{"compound": "α-cristobalite SiO2(101) with 4.9 single silanols per nm²", "system": "reaction O-AlEt2* + NH3 → O-AlEt(NH2)* + C2H6 (co-reactant's ligand exchange; following O-H* + AlEt3 → O-AlEt2* + C2H6; the grafted Al is bonded to one O and one OH of the surface), 1.63 nm² cell", "method": "transition-state theory on r²SCAN+rVV10", "remark": "this method missed its lab check on barriers", "log10 of the reaction rate per free site in s⁻¹ from the gas at 1 Torr and 300 °C": 4.6, "log10 of the reaction rate per free site in s⁻¹ from the gas at 1 Torr and 400 °C": 4.2, "log₁₀ of the first-order rate constant for reaction from the adsorbed state, in s⁻¹, at 100 °C": 3.8, "log₁₀ of the first-order rate constant for reaction from the adsorbed state, in s⁻¹, at 200 °C": 5.6, "log₁₀ of the first-order rate constant for reaction from the adsorbed state, in s⁻¹, at 300 °C": 6.8, "log₁₀ of the first-order rate constant for reaction from the adsorbed state, in s⁻¹, at 400 °C": 7.7}
{"compound": "fluorinated wurtzite ZnO(101̄0) with 11.9 F/nm²", "system": "ligand transfer F* + SiCl4 → Cl* + SiFCl3, which hands Cl to a top Zn atom (originally bonded to 4 F and 1 O; already with 1 Cl in place of as many F), 1.34 nm² supercell", "method": "transition-state theory on ωB97M-V//r²SCAN+rVV10", "remark": "r2SCAN+rVV10 missed its lab check on barriers; the surface is metastable, as it has a lower form", "log10 of the reaction rate per free site (s⁻¹) from the gas at 1 Torr and 150 °C": -0.1, "log10 of the reaction rate per free site (s⁻¹) from the gas at 1 Torr and 250 °C": 0.1, "log10 of the reaction rate per free site (s⁻¹) from the gas at 1 Torr and 350 °C": 0.3, "log10 of the first-order rate constant in s⁻¹ for reaction of the adsorbed reactant at 150 °C": 5.1, "log10 of the first-order rate constant in s⁻¹ for reaction of the adsorbed reactant at 250 °C": 6.4, "log10 of the first-order rate constant in s⁻¹ for reaction of the adsorbed reactant at 350 °C": 7.2}
{"compound": "Si(110) surface with all other surface sites capped by H", "system": "reaction SiHCl3(g) → SiCl3* + H* (dissociative adsorption) at two top atoms that surface each other across a trough (bare Si and bare Si), 1.25 nm² supercell", "method": "transition-state theory on RPBE//r²SCAN+rVV10", "remark": "r2SCAN+rVV10 missed its lab check on barriers", "log10 of the reaction rate per free site in s⁻¹ from the gas at 1 Torr and 400 °C": -3.0, "log10 of the reaction rate per free site in s⁻¹ from the gas at 1 Torr and 600 °C": -1.8, "log10 of the reaction rate per free site in s⁻¹ from the gas at 1 Torr and 800 °C": -1.0, "log10 of the reaction rate per free site in s⁻¹ from the gas at 1 Torr and 1000 °C": -0.4}
{"compound": "β-Si₃N₄(0001) with NH₂ and NH coverages of 6.0 and 6.0 nm⁻²", "system": "etch step (*N)2(*NH)SiCl + HF(g) → (*N)2SiClF···*NH2 (HF adding across the Si-N back bond (to *NH)), cell area 1.50 nm²", "method": "transition-state theory on HSE06-D3(BJ)//r²SCAN+rVV10 with a CCSD(T) cluster correction", "remark": "r2SCAN+rVV10 missed its lab check on barriers", "log10 of the reaction rate per free site in s⁻¹ from the gas phase at 1 Torr and 250 °C": -8.5, "log10 of the reaction rate per free site in s⁻¹ from the gas phase at 1 Torr and 600 °C": -4.2, "base-10 logarithm of the first-order rate constant in s⁻¹ for reaction of the adsorbed reactant at 25 °C": -18.0, "base-10 logarithm of the first-order rate constant in s⁻¹ for reaction of the adsorbed reactant at 250 °C": -5.0, "base-10 logarithm of the first-order rate constant in s⁻¹ for reaction of the adsorbed reactant at 600 °C": 2.0}